Computed values

amorphous oxide of Ga and Zn in the atomic ratio 1:2, H atom (of a hydroxyl; nearest O at 0.972 and 1.85 Å; its O has Zn at 1.87 Å (which has 4 O), Zn at 1.93 Å (4 O)) at interstitial H (charge +1; as a hydroxyl; nearest metals Zn at 2.4 Å, Zn at 2.5 Å, Ga at 2.6 Å, Zn at 2.7 Å and Ga at 3.4 Å)
functional: LAK on r2SCAN geometries
remark: such values missed their lab check, which had only other elements; a learned potential made the glass; includes a lasting rearrangement of the glass
²H quadrupole coupling C_Q (eQV_zz/h): 0.266 MHz
asymmetry parameter η of the electric field gradient tensor: 0.06

amorphous In-Ga-Zn oxide (In:Ga:Zn = 5:1:6), H atom (neighbours Zn at 1.71 Å (which has 3 O), In at 1.83 Å (4 O); nearest O at 2.51 and 2.52 Å) at an O vacancy holding one H (charge -1; as H on metal; the missing O was bonded to 2 In and 2 Zn; nearest metals Zn at 1.8 Å, In at 1.9 Å, In at 1.9 Å, Zn at 2.5 Å and Zn at 3.1 Å)
functional: LAK on r2SCAN geometries
remark: such values missed their lab check, which had only other elements; a learned potential made the glass; the structure isn't a minimum in HSE06; metals trap two of the electrons, and in HSE06 such forms are almost never as stable as charge +1
²H quadrupole coupling C_Q (eQV_zz/h): 0.049 MHz
asymmetry parameter η of the electric field gradient tensor: 0.75

a-In–Ga–Zn–O with cation ratio In:Ga:Zn = 1:4:1, H atom (of a hydroxyl; nearest O at 0.970 and 2.35 Å; its O has Ga at 1.89 Å (which has 4 O), In at 2.35 Å (6 O), Zn at 2.38 Å (5 O)) at interstitial H (charge +1; as a hydroxyl; nearest metals Ga at 2.4 Å, In at 2.7 Å, Ga at 3.0 Å, Zn at 3.1 Å and Ga at 3.4 Å)
functional: LAK on r2SCAN geometries
remark: such values missed their lab check, which had only other elements; a learned potential made the glass
²H quadrupole coupling C_Q (eQV_zz/h): 0.287 MHz
asymmetry parameter η of the electric field gradient tensor: 0.07

amorphous In-Ga-Zn oxide (In:Ga:Zn = 2:3:1), H atom (neighbours Ga at 1.59 Å (which has 3 O); nearest O at 2.53 and 2.59 Å) at an O vacancy holding two H (charge +2; as one H on metal and a hydroxyl; the missing O was bonded to 1 In and 2 Ga; nearest metals Ga at 1.8 Å, In at 2.2 Å, Ga at 2.5 Å, Ga at 3.4 Å and Ga at 3.8 Å)
functional: LAK on r2SCAN geometries
remark: such values missed their lab check, which had only other elements; a learned potential made the glass
²H quadrupole coupling C_Q (eQV_zz/h): 0.068 MHz
asymmetry parameter η of the electric field gradient tensor: 0.18

amorphous oxide of In and Zn in the atomic ratio 1:5, H atom (neighbours Zn at 1.59 Å (which has 3 O), Zn at 1.89 Å (4 O); nearest O at 2.44 and 2.64 Å) at an O vacancy with one H 3.5 Å away (charge -1; as H on metal; the missing O was bonded to 1 In and 3 Zn; the metals nearest to the vacant site are In at 1.6 Å, Zn at 1.9 Å, Zn at 2.6 Å, Zn at 2.6 Å and Zn at 3.0 Å)
functional: LAK on r2SCAN geometries
remark: such values missed their lab check, which had only other elements; a learned potential made the glass; metals trap two of the electrons, and in HSE06 such forms are almost never as stable as charge +1; includes a lasting rearrangement of the glass
²H quadrupole coupling C_Q (eQV_zz/h): 0.084 MHz
asymmetry parameter η of the electric field gradient tensor: 0.01

amorphous In-Zn oxide (In:Zn = 5:1), H atom (of a hydroxyl; nearest O at 0.987 and 1.87 Å; its O has In at 2.17 Å (which has 6 O), In at 2.25 Å (6 O), In at 2.25 Å (5 O)) at interstitial H (charge +1; as a hydroxyl; nearest metals In at 2.6 Å, In at 2.7 Å, In at 2.7 Å, In at 2.8 Å and In at 2.8 Å)
functional: LAK on r2SCAN geometries
remark: such values missed their lab check, which had only other elements; a learned potential made the glass
²H quadrupole coupling C_Q (eQV_zz/h): 0.227 MHz
asymmetry parameter η of the electric field gradient tensor: 0.03

amorphous oxide of In and Zn in the atomic ratio 1:3, H atom (of a hydroxyl; nearest O at 0.978 and 1.75 Å; its O has Zn at 1.99 Å (which has 4 O), In at 2.22 Å (4 O), Zn at 2.42 Å (5 O)) at interstitial H (charge -1; as a hydroxyl; nearest metals Zn at 2.5 Å, In at 2.5 Å, Zn at 2.6 Å, In at 2.7 Å and Zn at 2.7 Å)
functional: LAK on r2SCAN geometries
remark: such values missed their lab check, which had only other elements; a learned potential made the glass; it may ionize in a larger cell; metals trap two of the electrons, and in HSE06 such forms are almost never as stable as charge +1
²H quadrupole coupling C_Q (eQV_zz/h): 0.246 MHz
asymmetry parameter η of the electric field gradient tensor: 0.03

a-In–Ga–Zn–O with cation ratio In:Ga:Zn = 5:1:3, H atom (of a hydroxyl; nearest O at 1.023 and 1.54 Å; its O has In at 2.24 Å (which has 5 O), In at 2.25 Å (6 O), In at 2.26 Å (5 O)) at an O vacancy holding two H (charge +2; as one H on metal and a hydroxyl; the missing O was bonded to 2 In and 2 Zn; nearest metals In at 1.9 Å, Zn at 2.1 Å, Zn at 2.2 Å, In at 2.6 Å and Zn at 3.7 Å)
functional: LAK on r2SCAN geometries
remark: such values missed their lab check, which had only other elements; a learned potential made the glass
²H quadrupole coupling C_Q (eQV_zz/h): 0.139 MHz
asymmetry parameter η of the electric field gradient tensor: 0.04

amorphous oxide of In and Ga in the atomic ratio 1:1, H atom (of a hydroxyl; nearest O at 1.014 and 1.57 Å; its O has Ga at 1.87 Å (which has 4 O), Ga at 1.88 Å (4 O)) at interstitial H (charge +1; as a hydroxyl; nearest metals Ga at 2.3 Å, Ga at 2.4 Å, Ga at 2.7 Å, Ga at 2.8 Å and In at 2.9 Å)
functional: HSE06 on r2SCAN geometries
remark: such values missed their lab check, which had only other elements; a learned potential made the glass
²H quadrupole coupling C_Q (eQV_zz/h): 0.162 MHz
asymmetry parameter η of the electric field gradient tensor: 0.18

a-In–Ga–Zn–O with cation ratio In:Ga:Zn = 4:2:3, H atom (neighbours Zn at 1.64 Å (which has 3 O), In at 2.03 Å (4 O); nearest O at 2.68 and 2.77 Å) at an O vacancy holding one H (charge -1; as H on metal; the missing O was bonded to 2 In and 2 Zn; nearest metals In at 1.7 Å, In at 2.1 Å, Zn at 2.3 Å, Zn at 2.3 Å and In at 3.2 Å)
functional: LAK on r2SCAN geometries
remark: such values missed their lab check, which had only other elements; a learned potential made the glass; metals trap two of the electrons, and in HSE06 such forms are almost never as stable as charge +1
²H quadrupole coupling C_Q (eQV_zz/h): 0.066 MHz
asymmetry parameter η of the electric field gradient tensor: 0.14

amorphous oxide of In and Zn in the atomic ratio 2:1, H atom (neighbours In at 1.84 Å (which has 5 O), In at 1.96 Å (5 O); nearest O at 2.72 and 2.77 Å) at interstitial H (charge -1; as H on metal; nearest metals In at 1.8 Å, In at 2.0 Å, Zn at 2.9 Å, Zn at 3.1 Å and In at 3.4 Å)
functional: HSE06 on r2SCAN geometries
remark: such values missed their lab check, which had only other elements; a learned potential made the glass; usually not the lowest form at this charge
²H quadrupole coupling C_Q (eQV_zz/h): 0.069 MHz
asymmetry parameter η of the electric field gradient tensor: 0.07

amorphous In-Ga-Zn oxide (In:Ga:Zn = 3:1:1), H atom (of a hydroxyl; nearest O at 0.981 and 2.07 Å; its O has Zn at 2.10 Å (which has 3 O), In at 2.30 Å (6 O), In at 2.36 Å (6 O)) at interstitial H (charge -1; as a hydroxyl; nearest metals In at 2.6 Å, Zn at 2.8 Å, In at 2.8 Å, In at 2.9 Å and In at 3.0 Å)
functional: LAK on r2SCAN geometries
remark: such values missed their lab check, which had only other elements; a learned potential made the glass; it may ionize in a larger cell; metals trap two of the electrons, and in HSE06 such forms are almost never as stable as charge +1; includes a lasting rearrangement of the glass
²H quadrupole coupling C_Q (eQV_zz/h): 0.251 MHz
asymmetry parameter η of the electric field gradient tensor: 0.02

glassy In2O3, H atom (neighbours In at 1.81 Å (which has 5 O), In at 2.02 Å (5 O); nearest O at 2.37 and 2.48 Å) at interstitial H (charge -1; as H on metal; nearest metals In at 1.8 Å, In at 2.0 Å, In at 2.9 Å, In at 3.1 Å and In at 3.1 Å)
functional: r²SCAN
remark: such values missed their lab check, which had only other elements; a learned potential made the glass; usually not the lowest form at this charge; includes a lasting rearrangement of the glass
²H quadrupole coupling C_Q (eQV_zz/h): 0.041 MHz
asymmetry parameter η of the electric field gradient tensor: 0.55

amorphous oxide of In and Ga in the atomic ratio 1:5, H atom (neighbours Ga at 1.61 Å (which has 4 O); nearest O at 2.43 and 2.59 Å) at an O vacancy with two H 3.9 and 4.1 Å away (charge 0; as two H on metals; the missing O was bonded to 3 Ga; the metals nearest to the vacant site are Ga at 2.1 Å, Ga at 2.1 Å, Ga at 2.8 Å, Ga at 2.9 Å and Ga at 2.9 Å)
functional: HSE06 on r2SCAN geometries
remark: such values missed their lab check, which had only other elements; a learned potential made the glass; includes a lasting rearrangement of the glass
²H quadrupole coupling C_Q (eQV_zz/h): 0.059 MHz
asymmetry parameter η of the electric field gradient tensor: 0.17

a-In–Ga–Zn–O with cation ratio In:Ga:Zn = 1:3:6, H atom (of a hydroxyl; nearest O at 0.974 and 1.82 Å; its O has Zn at 1.95 Å (which has 4 O), Zn at 2.02 Å (4 O), Zn at 2.30 Å (5 O)) at interstitial H (charge -1; as a hydroxyl; nearest metals Zn at 2.6 Å, Zn at 2.6 Å, Zn at 2.6 Å, Ga at 2.7 Å and Zn at 2.7 Å)
functional: r²SCAN
remark: such values missed their lab check, which had only other elements; a learned potential made the glass; metals trap two of the electrons, and in HSE06 such forms are almost never as stable as charge +1; includes a lasting rearrangement of the glass
²H quadrupole coupling C_Q (eQV_zz/h): 0.259 MHz
asymmetry parameter η of the electric field gradient tensor: 0.06

amorphous oxide of In and Ga in the atomic ratio 2:1, H atom (of a hydroxyl; nearest O at 0.982 and 1.81 Å; its O has In at 2.24 Å (which has 5 O), In at 2.29 Å (6 O), In at 2.37 Å (6 O)) at interstitial H (charge -1; as a hydroxyl; nearest metals In at 2.4 Å, In at 2.5 Å, In at 2.5 Å, In at 2.9 Å and Ga at 3.2 Å)
functional: r²SCAN
remark: such values missed their lab check, which had only other elements; a learned potential made the glass; it may ionize in a larger cell; metals trap two of the electrons, and in HSE06 such forms are almost never as stable as charge +1; includes a lasting rearrangement of the glass
²H quadrupole coupling C_Q (eQV_zz/h): 0.244 MHz
asymmetry parameter η of the electric field gradient tensor: 0.05

amorphous oxide of In and Zn in the atomic ratio 1:2, H atom (neighbours Zn at 1.64 Å (which has 3 O), Zn at 1.73 Å (3 O); nearest O at 2.56 and 2.69 Å) at an O vacancy with one H 3.9 Å away (charge -1; as H on metal; the missing O was bonded to 1 In and 3 Zn; the metals nearest to the vacant site are In at 1.7 Å, Zn at 1.8 Å, In at 2.4 Å, In at 2.5 Å and Zn at 3.2 Å)
functional: r²SCAN
remark: such values missed their lab check, which had only other elements; a learned potential made the glass; it may ionize in a larger cell; metals trap two of the electrons, and in HSE06 such forms are almost never as stable as charge +1; includes a lasting rearrangement of the glass; the sign means little, as η is near 1
²H quadrupole coupling C_Q (eQV_zz/h): 0.043 MHz
asymmetry parameter η of the electric field gradient tensor: 0.93

amorphous In-Ga-Zn oxide (In:Ga:Zn = 2:1:3), H atom (neighbours Ga at 1.65 Å (which has 4 O), In at 1.93 Å (5 O); nearest O at 2.41 and 2.42 Å) at interstitial H (charge -1; as H on metal; nearest metals Ga at 1.6 Å, In at 1.9 Å, Zn at 2.7 Å, Zn at 3.0 Å and Ga at 3.2 Å)
functional: HSE06 on r2SCAN geometries
remark: such values missed their lab check, which had only other elements; a learned potential made the glass; usually not the lowest form at this charge
²H quadrupole coupling C_Q (eQV_zz/h): 0.076 MHz
asymmetry parameter η of the electric field gradient tensor: 0.21

low-density amorphous InGaZnO4 (5.53 g/cm³), H atom (neighbours Ga at 1.56 Å (which has 3 O); nearest O at 2.53 and 2.67 Å) at an O vacancy with one H 2.7 Å away (charge -1; as H on metal; the missing O was bonded to 1 Ga and 2 Zn; the metals nearest to the vacant site are Ga at 1.4 Å, Zn at 1.8 Å, Ga at 2.9 Å, Zn at 3.4 Å and Ga at 3.7 Å)
functional: r²SCAN
remark: such values missed their lab check, which had only other elements; a learned potential made the glass; metals trap two of the electrons, and in HSE06 such forms are almost never as stable as charge +1
²H quadrupole coupling C_Q (eQV_zz/h): 0.074 MHz
asymmetry parameter η of the electric field gradient tensor: 0.13

a-In–Ga–Zn–O with cation ratio In:Ga:Zn = 3:1:2, H atom (neighbours In at 1.96 Å (which has 5 O), In at 2.25 Å (5 O), In at 2.37 Å (5 O); nearest O at 2.64 and 2.67 Å) at an O vacancy holding two H (charge +2; as one H on metal and a hydroxyl; the missing O was bonded to 4 In; nearest metals In at 2.1 Å, In at 2.3 Å, In at 2.3 Å, In at 2.6 Å and Ga at 3.5 Å)
functional: r²SCAN
remark: such values missed their lab check, which had only other elements; a learned potential made the glass
²H quadrupole coupling C_Q (eQV_zz/h): 0.028 MHz
asymmetry parameter η of the electric field gradient tensor: 0.25

a-In–Ga–Zn–O with cation ratio In:Ga:Zn = 4:1:1, H atom (neighbours Ga at 1.69 Å (which has 3 O), In at 2.08 Å (5 O); nearest O at 2.53 and 2.65 Å) at an O vacancy holding one H (charge +1; as H on metal; the missing O was bonded to 2 In, 1 Ga and 1 Zn; nearest metals Ga at 1.6 Å, Zn at 2.1 Å, In at 2.4 Å, In at 2.5 Å and Ga at 3.2 Å)
functional: HSE06 on r2SCAN geometries
remark: such values missed their lab check, which had only other elements; a learned potential made the glass
²H quadrupole coupling C_Q (eQV_zz/h): 0.043 MHz
asymmetry parameter η of the electric field gradient tensor: 0.65

a-In–Ga–Zn–O with cation ratio In:Ga:Zn = 3:2:1, H atom (of a hydroxyl; nearest O at 0.990 and 1.90 Å; its O has Ga at 1.95 Å (which has 4 O), In at 2.20 Å (5 O), In at 2.35 Å (6 O)) at interstitial H (charge +1; as a hydroxyl; nearest metals Ga at 2.4 Å, In at 2.5 Å, In at 2.8 Å, In at 2.9 Å and In at 3.0 Å)
functional: LAK on r2SCAN geometries
remark: such values missed their lab check, which had only other elements; a learned potential made the glass
²H quadrupole coupling C_Q (eQV_zz/h): 0.223 MHz
asymmetry parameter η of the electric field gradient tensor: 0.07

a-In–Ga–Zn–O with cation ratio In:Ga:Zn = 1:1:4, H atom (neighbours Zn at 1.62 Å (which has 3 O), Zn at 1.69 Å (4 O); nearest O at 2.72 and 2.80 Å) at an O vacancy holding one H (charge -1; as H on metal; the missing O was bonded to 1 Ga and 2 Zn; nearest metals Ga at 1.6 Å, Zn at 1.7 Å, Zn at 2.3 Å, Zn at 3.1 Å and Zn at 3.2 Å)
functional: HSE06 on r2SCAN geometries
remark: such values missed their lab check, which had only other elements; a learned potential made the glass; metals trap two of the electrons, and in HSE06 such forms are almost never as stable as charge +1
²H quadrupole coupling C_Q (eQV_zz/h): 0.081 MHz
asymmetry parameter η of the electric field gradient tensor: 0.28

amorphous In-Ga-Zn oxide (In:Ga:Zn = 2:1:2), H atom (neighbours Ga at 1.62 Å (which has 3 O), Zn at 1.77 Å (3 O); nearest O at 2.79 and 2.83 Å) at an O vacancy holding one H (charge +1; as H on metal; the missing O was bonded to 1 In, 1 Ga and 1 Zn; nearest metals Ga at 1.9 Å, Zn at 2.2 Å, Zn at 2.7 Å, In at 3.0 Å and Ga at 3.7 Å)
functional: r²SCAN
remark: such values missed their lab check, which had only other elements; a learned potential made the glass
²H quadrupole coupling C_Q (eQV_zz/h): 0.078 MHz
asymmetry parameter η of the electric field gradient tensor: 0.22

amorphous oxide of In and Zn in the atomic ratio 1:1, H atom (neighbours In at 1.95 Å (which has 5 O), In at 2.07 Å (5 O); nearest O at 2.81 and 2.94 Å) at an O vacancy holding one H (charge -1; as H on metal; the missing O was bonded to 3 In; nearest metals In at 2.1 Å, In at 2.2 Å, In at 2.3 Å, Zn at 3.1 Å and Zn at 3.2 Å)
functional: r²SCAN
remark: such values missed their lab check, which had only other elements; a learned potential made the glass; it may ionize in a larger cell; metals trap two of the electrons, and in HSE06 such forms are almost never as stable as charge +1
²H quadrupole coupling C_Q (eQV_zz/h): 0.050 MHz
asymmetry parameter η of the electric field gradient tensor: 0.07

amorphous oxide of In and Ga in the atomic ratio 3:1, H atom (neighbours In at 1.87 Å (which has 4 O), In at 2.18 Å (5 O), In at 2.19 Å (5 O); nearest O at 2.37 and 2.47 Å) at an O vacancy with one H 2.3 Å away (charge -1; as H on metal; the missing O was bonded to 3 In; the metals nearest to the vacant site are In at 1.3 Å, In at 2.0 Å, In at 2.5 Å, In at 3.7 Å and In at 3.8 Å)
functional: LAK on r2SCAN geometries
remark: such values missed their lab check, which had only other elements; a learned potential made the glass; the structure isn't a minimum in HSE06; it may ionize in a larger cell; metals trap two of the electrons, and in HSE06 such forms are almost never as stable as charge +1
²H quadrupole coupling C_Q (eQV_zz/h): 0.031 MHz
asymmetry parameter η of the electric field gradient tensor: 0.50

amorphous oxide of In and Ga in the atomic ratio 1:2, H atom (of a hydroxyl; nearest O at 1.003 and 1.67 Å; its O has Ga at 1.93 Å (which has 4 O), In at 2.28 Å (7 O)) at interstitial H (charge -1; as a hydroxyl; nearest metals Ga at 2.4 Å, In at 2.6 Å, Ga at 2.7 Å, Ga at 2.8 Å and Ga at 3.1 Å)
functional: LAK on r2SCAN geometries
remark: such values missed their lab check, which had only other elements; a learned potential made the glass; metals trap two of the electrons, and in HSE06 such forms are almost never as stable as charge +1; includes a lasting rearrangement of the glass
²H quadrupole coupling C_Q (eQV_zz/h): 0.184 MHz
asymmetry parameter η of the electric field gradient tensor: 0.05

amorphous Ga-Zn oxide (Ga:Zn = 2:1), H atom (neighbours Ga at 1.65 Å (which has 4 O), Zn at 1.68 Å (3 O); nearest O at 2.63 and 2.65 Å) at an O vacancy holding two H (charge +2; as one H on metal and a hydroxyl; the missing O was bonded to 2 Ga and 1 Zn; nearest metals Zn at 1.7 Å, Ga at 1.8 Å, Ga at 3.1 Å, Ga at 3.3 Å and Ga at 3.3 Å)
functional: LAK on r2SCAN geometries
remark: such values missed their lab check, which had only other elements; a learned potential made the glass; includes a lasting rearrangement of the glass
²H quadrupole coupling C_Q (eQV_zz/h): 0.085 MHz
asymmetry parameter η of the electric field gradient tensor: 0.28